Simulation summary

Hf2GeSiO8 (I-4, tetragonal); LAK (remark: doubtful); hole mass (harmonic mean over directions) 1.508 m_e
inverse spinel Ga2MgO4 (Imma, orthorhombic), -2.4% uniaxial strain along [010], other dimensions held; DFT-r2SCAN (remark: doubtful); hole mass (harmonic mean over directions) 0.991 m_e
YZnGaO4 (R3m), -1.6% biaxial strain in the (10-10) plane; DFT-PBE (remark: doubtful); hole mass (harmonic mean over directions) 1.623 m_e
InAlO3 (R3c, rhombohedral), at 10 GPa; DFT-PBE; hole mass (harmonic mean over directions) 2.796 m_e
Pb3Si3N8 (R3); vdW-DF-cx; hole mass (harmonic mean over directions) 1.363 m_e
kyanite (Al2SiO5) (P-1, triclinic); DFT-PBE; hole mass (harmonic mean over directions) 2.551 m_e
Li2H2SeO5 (P2_1, monoclinic), -2.4% uniaxial strain along [001]; SCAN (remark: doubtful); hole mass (harmonic mean over directions) 5.965 m_e
bridgmanite (MgSiO3) (Pnma, orthorhombic); DFT-PBEsol; hole mass (harmonic mean over directions) 1.401 m_e
SnHf2SiO8 (I-4m2, tetragonal), -1.5% biaxial strain in the (001) plane; DFT (LDA) (remark: doubtful); hole mass (harmonic mean over directions) 1.374 m_e
spinel Ni2GeO4, +0.75% biaxial strain in the (001) plane; DFT-r2SCAN; hole mass (harmonic mean over directions) 1.516 m_e; largest spin moment on one atom 1.660 μB; energy relative to the unstrained cell 0.931 meV/atom; mean in-plane stress, positive in tension 2.318 GPa [experimental value: unstrained Ni2GeO4 (cubic, Fd-3m): ordered moment = 2.2 μB (for Ni, 4.2 K)]
AlBi2ScO6 (R-3, rhombohedral); DFT-PBEsol; hole mass (harmonic mean over directions) 1.305 m_e; shear modulus (Hill average) 77.99 GPa; Young's modulus (Hill average) 194.2 GPa; elastic constant C11 261.1 GPa; elastic constant C12 96.75 GPa
Y2InSc2N5 (Immm, orthorhombic); DFT-r2SCAN; hole mass (harmonic mean over directions) 0.443 m_e
NbTaNa2O6 (Pmm2, orthorhombic), at 3 GPa; LAK (remark: doubtful); hole mass (harmonic mean over directions) 1.645 m_e
Sr2HfZrO6 (P4/mbm), +2.4% biaxial strain in the (001) plane; DFT-PBE (remark: doubtful); hole mass (harmonic mean over directions) 2.232 m_e
CsBrF (I4/mmm, tetragonal), +1.5% biaxial strain in the (001) plane; rSCAN (remark: doubtful); hole mass (harmonic mean over directions) 3.073 m_e
GeSi3O8 (C2, monoclinic), -1.5% biaxial strain in the (001) plane; DFT-PBE; hole mass (harmonic mean over directions) 2.485 m_e; energy relative to the unstrained cell 1.728 meV/atom; mean in-plane stress, positive in tension -0.858 GPa